- ordered Sn₀.₂Si₀.₈C (No. 160): HSE06 calculated smallest direct gap 3.379 eV
- GaTe, sheet, +0.8% biaxial strain in its plane: GGA-PBE calculated smallest direct gap 1.534 eV